Computed values

Task: estimate the r2SCAN+rVV10 result for a slab model of the monoclinic HfO2 (-111) surface (P21/c, free-standing, 6 cation layers) (2×1 cell, bare, doped with 2 Al for Hf and 1 O vacancy per 87 Å² cell, dopants in the second cation layer) (remark: not checked against measurements).
Answer: site-averaged aluminum effective coordination number 5.8, average Al bond length 1.945 angstrom, average Bader charge on the aluminum atoms 2.52 e, smallest aluminum–aluminum spacing 3.78 angstrom, minimum distance between Al and the oxygen vacancy 2.33 angstrom and average change in bond vectors far from the dopants 0.01 angstrom

Q: What does r2SCAN+rVV10 give for a free-standing (101) film of 6 cation layers cut from tetragonal (P42/nmc) ZrO2 (indexed on a 3.6 × 3.6 × 5.2 Å cell, bare, doped with 1 Al for Zr and 1 interstitial H per 45 Å² cell, dopants in the middle layers) (remark: not checked against measurements; the doped film is only metastable)?
A: The site-averaged aluminum effective coordination number is 4.6, the average Al bond length is 1.863 angstrom, the average Bader charge on the aluminum atoms is 2.50 e, the shortest d(Al–H) is 2.08 angstrom and the average change in bond vectors far from the dopants is 0.08 angstrom.